Simulation summary

monoclinic Li4MnFe3O8 in No. 12 / r2SCAN+U / bulk modulus B0: 127 GPa
monoclinic Ca2TiSnO6 in No. 14 / DFT (r2SCAN) / bulk modulus B0: 178 GPa
orthorhombic ferrous sulphate (FeSO4) in No. 62 / r2SCAN+U / bulk modulus B0: 76 GPa
hexagonal Fe6Ga2B in No. 189 / DFT (r2SCAN) / bulk modulus B0: 161 GPa